Calculated properties

Crystal & Space group & System & Functional & Remark & Formation energy E$_f$ [eV] \\
\hline
LaIrSi3 & I4mm & neutral Si vacancy (5-fold site), 45-atom cell, from the pure elements & PBEsol & - & 2.23 \\
B1 zinc(II) oxide & - & V$_\text{Zn}^{×}$ defect, 54-atom supercell, O-rich conditions & PBEsol & - & 1.09 \\
cesium hexaiodoplatinate (Cs$_2$PtI$_6$) & #225 & Pt$_\text{i}^{×}$ defect, relative to the pure elements, supercell of 36 atoms & AM05 & doubtful: it includes the strain energy of another functional's geometry & 0.59 \\
PbSi$_3$C$_3$Sn & - & Sn$_\text{Pb}^{×}$ defect in a sheet, relative to the pure elements, supercell of 32 atoms & r2SCAN & doubtful: it includes the strain energy of another functional's geometry & -0.14 \\
VTi$_2$HfO$_8$ & #6 & v$_\text{O}^{×}$ defect (site 6 of 8), relative to the pure elements, supercell of 24 atoms & PBEsol & - & 6.03 \\
Hf3TiN4 & I4/mmm & neutral Ti vacancy, 32-atom cell, from the pure elements & PBE & - & 1.64 \\
TaTi$_3$Si$_8$ & #8 & C$_\text{i}^{×}$ defect, relative to the pure elements, supercell of 24 atoms & r2SCAN & - & 2.47 \\
cinnabar-type mercury oxide & - & Hg$_\text{i}^{×}$ defect, 24-atom supercell, O-rich conditions & LDA & doubtful: it includes the strain energy of another functional's geometry & 2.87 \\